Computed values

amorphous InGaZnO4 of low density (5.53 g/cm³), O atom (bonded to 2 In and 1 Zn; to 3 In and 1 Zn without the defect; 3.00 Å from the defect) at an O vacancy (charge +2; the missing O was bonded to 2 In and 1 Zn; nearest metals Zn at 2.8 Å, In at 2.9 Å, Zn at 3.2 Å, In at 3.3 Å and Ga at 3.6 Å)
functional: LAK on r2SCAN geometries
remark: such values missed their lab check; a learned potential made the glass
oxygen-17 quadrupolar coupling C_Q: 4.31 MHz